Calculated properties

Task: estimate the r²SCAN+rVV10 result for the (010) surface of CuSiF6·4H2O [P21/c] (ending in H over H and O).
Answer: μ_loc (topmost Cu atoms) 0.75 μB

Task: estimate the RPA+ on r²SCAN's orbitals result for W migration by the interstitial mechanism in GaAs (zinc-blende, charge +2, unpaired electrons: 2) (remark: The search reached its limit of time before it had tried every likely hop, so a lower path is likelier than usual; If the spin changes on the way, to 4 unpaired electrons, the barrier in r2SCAN could be as low as 1.17 eV; If the spin changes on the way, to 4 unpaired electrons, the barrier in HSE06 could be as low as 1.24 eV).
Answer: migration energy for three-dimensional diffusion 1.68 eV

Q: What does hybrid DFT (HSE06) give for the (100) surface of type-II clathrate Ge [Fd-3m] (ending in 2 Ge over 4 Ge, from the bulk band edges)?
A: The electron affinity is 4.2 eV.
In experiments on Ge (diamond, Fd-3m), the electron affinity is 4 eV (300 K).

Task: estimate the DFT (r2SCAN) result for a vacancy on the Ti sublattice next to substitutional F on the O site (V_Ti–F_O) in anatase titanium(IV) oxide (remark: the host may rearrange around F_O–v_Ti(0)).
Answer: metastable transition level ε(0/−1) measured from the VBM 1.15 eV

Task: estimate the r²SCAN+rVV10 result for a zinc-blende magnesium selenide(100) slab [F-43m, no. 216] (terminated by half a plane of Mg, with Se beneath).
Answer: perpendicular relaxation of the outermost magnesium atoms away from the slab's central plane -1.12 Å

Q: What does hybrid DFT (HSE06) give for the (010) surface of SrRh2(P2O7)2 [P-1] (ending in half a plane of SrRh over O, from the bulk band edges)?
A: The electron affinity is 1.8 eV.

Q: What does r²SCAN with HSE06 band edges give for N on O's site in SrCa(CO3)2 [Pmc21] (site 4c at 0.21 0.49 0.04) (remark: further charges may be stable)?
A: The transition level ε(0/−1) measured from the VBM is 2.89 eV and the transition level ε(0/−1) measured down from the CBM is 3.90 eV.

Q: What does r²SCAN+rVV10 give for a neutral vacancy on the Sc sublattice (V_Sc) in NiAs-type scandium monotelluride [P6₃/mmc, no. 194] (Sc-rich)?
A: The defect formation energy is 0.5 eV.

Task: estimate the r²SCAN+rVV10 with HSE06 band edges result for Br on Se's site in InSe3 [P1] (site 1a at 0.56 0.9 0.86).
Answer: emission FWHM at room temperature for hole capture in charge state -1 0.34 eV

Q: What does r²SCAN with HSE06 band edges give for interstitial O in gamma-Y2Si2O7 [P21/c] (in the growth that favours it most)?
A: The defect formation energy at mid-gap is 1.21 eV.

Q: What does DFT (r2SCAN) give for the (001) surface of Y4RhPt3 [Pmm2] (ending in Y over Pt and Pt)?
A: The work function is 3.0 eV.

Task: estimate the r²SCAN with HSE06 band edges result for a vacancy on the Ca sublattice (V_Ca) in Ca₅SeS₄ [C2/m, no. 12] (site 2a at 0 0 0).
Answer: 300 K emission peak width (FWHM) for capture of a CBM electron by the -1 charge state 0.37 eV

Task: estimate the r²SCAN+rVV10 result for ErSeI [Pmmn, no. 59] (remark: 4f levels left out).
Answer: energy of exfoliation 12.7 meV Å⁻², exfoliation energy 49 meV per atom, monolayer E_vac − E_VBM 6.56 eV, single-layer electron affinity 3.82 eV and vertical distance between the top and bottom atoms of a layer 6.58 Å

Q: What does DFT (r2SCAN) give for LaSbO₄ (lanthanum orthoantimonate) [P2₁/c, no. 14]?
A: The energy above the convex hull is 0.0 meV per atom, the E_coh per atom is 5.55 eV atom⁻¹, the crystallographic density Dx is 6.06 g cm⁻³ and the heat of formation with spin-orbit effects included is -2.574 eV atom⁻¹.

Q: What does r²SCAN with HSE06 band edges give for a vacancy on the Se sublattice (V_Se) in CuScHfSe₄ [Imma, no. 74] (site 8i at 0.24 0.25 0.01) (remark: further charges may be stable)?
A: The transition level ε(+2/+1) measured from the VBM is 0.57 eV, the transition level ε(+2/+1) measured down from the CBM is 0.02 eV, the transition level ε(+1/0) measured from the VBM is 0.58 eV and the transition level ε(+1/0) measured down from the CBM is 0.01 eV.

Q: What does r²SCAN+rVV10 give for a Cd₂GeSiAs₄(001) slab [I-4, no. 82] (terminated by half a plane of As, with CdSi beneath, from the bulk band edges)?
A: The ionization energy is 5.3 eV.